Computed values

tetragonal Zn4CuGaAs (space group P4/mmm, #123) was studied in HISS+SOC, where its calculated band gap E_g equals 0.00 eV.